Computed values

formula & case & method & remark & length of the shortest bond formed by the O atom, with W [Å] & Bader partial charge of O [e] \\
\hline
interstitial O in a stack of orthorhombic Hf0.5Zr0.5O2 between W(001) electrodes with 6.0 more O per nm² & in the electrode's outer plane at interface 2, 7.5×10¹³ per cm² & DFT (r2SCAN) & one site in one model & 1.95 & -1.25 \\